DFT results

r2SCAN+rVV10 gives the reaction H* + H* → H2(g) (recombinative desorption) at two neighbouring top atoms (Ge-H and Ge-H) on H-covered Si(111) (1.15 nm² cell) (remark: this method missed its lab check on barriers) a ΔE‡ of 1.86 eV, a reverse activation barrier measured from the adsorbed final state of 0.12 eV and an overall reaction barrier, maximum energy rise from any state to a subsequent state, including product desorption of 1.86 eV.
RPBE//r2SCAN+rVV10 predicts that the etch step (*Si)2(*SiH)SiH + H2O2(g) → (*Si)2SiH(OH) + *SiH(OH) (H2O2 breaking the Si-Si dimer bond) on dimer-reconstructed Si(100)-(2×1) surface with each dimer atom capped by one H (surface unit cell of 1.18 nm²) (remark: r2SCAN+rVV10 missed its lab check on barriers; a higher saddle may lie on the way; a lower path may exist; other bonds change too; the etchant has already bound at the start; the saddle may be that of another motion) has an activation barrier from an intermediate of 1.78 eV and a TS energy relative to separated reactants of 0.99 eV.
rev-vdW-DF2//r2SCAN+rVV10 predicts that the reaction O-H* + CoCp2 → O-Co(C5H5)* + CpH (CoCp2 = bis(cyclopentadienyl)cobalt) on methylated amorphous SiO2 (a model of SiOCH), with 2.8 Si-CH3 and 1.4 OH per nm² (1.45 nm² cell) (remark: r2SCAN+rVV10 missed its lab check on barriers; a spin crossing wasn't calculated; one patch of a glass that a learned potential made; the slab may have a lower form) has an energy barrier with respect to the adsorbed state of 1.19 eV and a TS energy relative to separated reactants of 0.58 eV.
rev-vdW-DF2//r2SCAN+rVV10 predicts that the reaction [C11H19O2]* + RuO4 → [C11H19O2]O2RuO2* at a full inhibitor layer of 2,2,6,6-tetramethyl-3,5-heptanedione (enol) (bound by Hthd + NH2* → C11H19O2* + NH3; 1.7 per nm²) on a-Si3N4 surface bearing 4.3 NH2 groups and 4.3 NH groups per nm² (1.16 nm² surface unit cell) (remark: not checked against measurements; its edge-sharing tetrahedra may be unusually reactive; its electronic state is in doubt; one patch of a glass that a learned potential made; the slab has a lower form) has an energy barrier with respect to the adsorbed state of 1.15 eV.
HSE06-D3(BJ)//r2SCAN+rVV10 predicts that the reaction Si(nPr)Cl3 → Si(nPr)Cl2* + Cl* (Si(nPr)Cl3 = trichloro(propyl)silane) on amorphous Al2O3 with 7.2 OH per nm² (1.11 nm² cell) (remark: r2SCAN+rVV10 missed its lab check on barriers; includes a surface proton's move; one patch of a glass that a learned potential made; the slab has a lower form) has an energy barrier with respect to the adsorbed state of 0.94 eV.
HSE06-D3(BJ)//r2SCAN+rVV10 gives the reaction Sn (second layer) + Si (top layer) → Sn (top layer) + Si (second layer) (direct exchange between the top two layers; the two bonded atoms swap places directly, with no adatom or vacancy to help) on Cl-covered Si(001)-2×1 (2.36 nm² cell) (remark: not checked against measurements) a ΔE‡ of 3.03 eV and a reverse barrier height Eb,rev of 3.00 eV.
RPBE//r2SCAN+rVV10 gives the reaction Cl* + H* → HCl(g) (recombinative desorption; both atoms leave one Ge atom) with both atoms from the first of two neighbouring top atoms that aren't dimerised (GeH-Cl and SnH-H) on 2×1-reconstructed Ge(001), otherwise H-terminated (surface cell area 2.56 nm²) (remark: r2SCAN+rVV10 missed its lab check on barriers) a ΔE‡ of 1.60 eV and a reverse activation barrier measured from the adsorbed final state of 1.06 eV.
r2SCAN+rVV10 predicts that the reaction H2O(g) + H* → OH* + H2(g) (exchange with a surface group; the molecule's H atom bonds to the surface group's H atom, and the rest of the molecule stays on the surface) at a surface Ga atom on H-covered GaN(0001) surface (3/4 ML H, 1.05 nm² supercell) (remark: not checked against measurements; a higher saddle may lie on the way; the saddle covers only part of the step) has an activation energy with respect to the adsorbed reactant of 0.96 eV, a transition state energy with respect to the isolated reactants of -0.45 eV and a reverse activation barrier measured from the adsorbed final state of 0.23 eV.
optB88-vdW//r2SCAN+rVV10 gives the reaction [C4H9S]* + Mo(C6H6)2 → [C4H9S]Mo(C6H6)* + C6H6 at a full inhibitor layer of butanethiol (bound by BuSH → C4H9S* + ½ H2; 5.9 per nm²), less one molecule per cell, on bare molybdenum(110) (1.54 nm² surface unit cell) (remark: not checked against measurements; from a constrained structure, not a true saddle; its electronic state is in doubt) an energy barrier with respect to the adsorbed state of 5.37 eV.
optB88-vdW//r2SCAN+rVV10 predicts that the reaction SiMe3(NMe2) → C5H14NSi* + H* (by C-H scission; SiMe3(NMe2) = (dimethylamino)trimethylsilane) on bare NiSi(010) surface, indexed in Pnma with b as the shortest axis (1.13 nm² surface unit cell) (remark: r2SCAN+rVV10 missed its lab check on barriers; the slab has a lower form) has an energy barrier with respect to the adsorbed state of 1.17 eV and a TS energy relative to separated reactants of -0.16 eV.
r2SCAN+rVV10 predicts that the reaction Ta-O + NH3 → Ta-NH2 + H-O of one molecule with one Ta-O bond in Ta2O5 in non-crystalline form (a single typical 2.07 Å bond between the attacked Ta (bound to 6 O) and the leaving O (bound to 3 Ta, angles to the bond 106° and 106°)) (remark: barely checked against measurements; a learned potential made the glass; other bonds change too; probably about 0.2 eV too low, to judge by coupled cluster on molecules; the search is unsure in glasses with a metal; includes the molecule's move from another atom, where it may react more easily; the attacked bond doesn't fully break; a higher saddle may lie on the way) has an E_act with respect to the molecule's most favorable state next to the bond of 1.34 eV.
RPBE//r2SCAN+rVV10 predicts that the etch step *RuO + *F → RuOF(g) (the Ru is an adatom, and takes F from the terrace) on Ru(0001) with 1.0×10¹⁴ cm⁻² F adsorbed on the terrace (surface unit cell of 1.01 nm²) (remark: not checked against measurements; a higher saddle may lie on the way; the saddle may be that of another motion) has a kinetic barrier of 0.31 eV.